Calculated properties

Calculations on cubic lithium sulfide (110) with a monoclinic strontium metaniobate (010) overlayer with r²SCAN+rVV10 yield a work of separation per unit area of 0.768 J/m², a shortest interatomic distance across the interface of 1.87 Å and an interface dipole of -0.173 eV.